{"formula": "gas-phase dissociative ionization e⁻ + W(CO)5(NCMe) → W(CO)4(NCMe)⁺ + CO + 2 e⁻", "case": "NCMe: acetonitrile", "xc": "B2GP-PLYP-D3(BJ)//ωB97X-D3(BJ)", "remark": "not checked against measurements", "thermochemical threshold at 0 K [eV]": 9.21}